gas-phase dissociation Pd(allyl)F → Pd(allyl) + F by CCSD(T)//ωB97X-D3(BJ) (remark: not checked against measurements) → bond dissociation energy at 0 K 4.64 eV
amorphous oxide of In and Ga in the atomic ratio 1:2, O atom (neighbours Ga at 1.85 Å (which has 4 O), Ga at 1.90 Å (3 O), Ga at 1.93 Å (4 O); 2.2 Å from the defect) at an O vacancy (charge 0; the missing O was bonded to 4 Ga; nearest metals Ga at 1.8 Å, Ga at 2.1 Å, Ga at 2.3 Å, Ga at 2.3 Å and Ga at 3.2 Å) by r2SCAN (remark: such values missed their lab check; a learned potential made the glass) → quadrupole coupling C_Q of ¹⁷O 5.79 MHz, field-gradient asymmetry η 0.45
5-layer stack of MoS2 in AbA BcB CaC BcB CaC stacking, stacking written from the bottom layer up, anion sites capitalized by r2SCAN+rVV10 (remark: not checked against measurements) → mean electrostatic potential at layer 2's atoms minus layer 1's (from the bottom) -46.9 mV, electron transfer upward from layer 1 to layer 2 1.68 ×10¹² cm⁻², mean electrostatic potential at layer 3's atoms minus layer 2's (from the bottom) -54.9 mV, electron transfer upward from layer 2 to layer 3 1.78 ×10¹² cm⁻², mean electrostatic potential at layer 4's atoms minus layer 3's (from the bottom) 53.9 mV, electron transfer upward from layer 3 to layer 4 -1.80 ×10¹² cm⁻²
aqueous [B(HO2)(OH)3]⁻, tetrahedral, singlet, ligand bound by 1 O, protonated at O; ligand, in any protonation state: peroxide by B3LYP-D4/C-PCM with no outer waters → bond length from B to the ligand's O 1.526 Å, shortest bond length from B to hydroxide 1.458 Å, longest bond length from B to hydroxide 1.465 Å
non-crystalline In–Ga–Zn oxide with [In]:[Ga]:[Zn] = 2:1:1, O atom (neighbours Ga at 1.83 Å (which has 4 O), Zn at 2.00 Å (4 O), Zn at 2.04 Å (4 O), In at 2.22 Å (5 O)), sample 7, generated by quenching, no defect introduced by r2SCAN ΔSCF (remark: not checked against measurements; a learned potential made the glass) → core-level O 1s binding-energy shift (relative to its element's mean in the defect-free film) 0.23 eV
monolayer H-WTe2 on a polar monolayer of α-In2Se3, 2×2 on √3×√3 cells, rotated by 30°, the polar layer strained to fit, the polar layer's dipole towards H-WTe2, which lies on its fourfold side by optB86b-vdW (remark: not checked against measurements) → calculated band gap 0.6 eV
H_i defect in amorphous Ga-Zn oxide, cation ratio Ga:Zn = 1:2, charge -1 (hydroxyl), O–Zn bond lengths 1.93, 1.97 and 2.10 Å, H to next O 1.5 Å by r2SCAN (remark: a learned potential made the glass; this method's wavenumbers just missed their lab check) → harmonic O-H stretch wavenumber 2574 cm-1, O-H bond length 1.022 Å, Bader charge of H 0.63 e
the aqueous cleavage of the Ga-O bond of GaF2(H2O)-OGa(OH)2(H2O) (a cluster model of Ga2O3) by water, 3 further explicit waters, in pure water, hydrolysis by PBE0-D3(BJ)/SMD//B3LYP-D4 (remark: this method missed its lab check; includes the metal's uptake of water; the metal may hold too few waters; forms with a further bridge, which can be much lower, were left out) → Gibbs energy of the reactant complex relative to the separated reactants (25 °C) -17.9 kJ/mol, Gibbs energy of the transition state relative to the separated reactants (Ga-O breaks, 25 °C) 14.3 kJ/mol, Gibbs energy of the product complex relative to the separated reactants (25 °C) -10.2 kJ/mol
pristine Ir(111), S atom (bonded to H and C, and to Ir of the surface) of intact adsorbed EtSH, surface concentration Γ = 0.98 nm⁻² by RPBE ΔSCF on r2SCAN+rVV10 geometries (remark: not checked against measurements) → core-level S 2p3/2 binding-energy shift (relative to S bonded to H and C in gaseous EtSH, after adding the adsorbate-free surface's work function) -0.23 eV
the gas-phase dissociative ionization e⁻ + GaF3(OMe2) → GaF2(OMe2) + F⁺ + 2 e⁻ by ωB97M-V//ωB97X-D3(BJ) (remark: not checked against measurements) → thermochemical threshold energy at 0 K 22.97 eV
amorphous In-Ga oxide (In:Ga = 1:1), In atom (bonded to 4 O; to 5 O without the defect; 3.55 Å from the defect) at an O vacancy holding two H (charge +2; as one H on metal and a hydroxyl; the missing O was bonded to 1 In and 2 Ga; nearest metals Ga at 1.8 Å, Ga at 1.9 Å, In at 2.4 Å, Ga at 3.4 Å and In at 3.8 Å) by r2SCAN (remark: such values missed their lab check, which had only other elements; a learned potential made the glass; the sign means little, as η is near 1) → quadrupole coupling C_Q of ¹¹⁵In -284 MHz, field-gradient asymmetry η 0.93
rutile SnO₂ (P4₂/mnm), Cu incorporated on the Sn sublattice (Cu_Sn), minimum-energy configuration at every charge state by HSE06 (remark: the supercell may bias an open shell's anisotropy; not checked against measurements) → lowest principal value of the elastic dipole (positive if it expands the crystal) (charge -1, Fermi level at the valence band top) -8.0 eV, middle principal value of the elastic dipole (positive if it expands the crystal) (charge -1, Fermi level at the valence band top) -5.7 eV, highest principal value of the elastic dipole (positive if it expands the crystal) (charge -1, Fermi level at the valence band top) -4.7 eV